According to HSE, Tc on Si's site in β-Si3N4 (P63/m) (charge -2, spin 1/2, about C1 symmetry) has a spin population summed over all N atoms of 0.20 electrons, a spin population summed over all Si atoms of 0.07 electrons and a spin population summed over all Tc atoms of 0.73 electrons.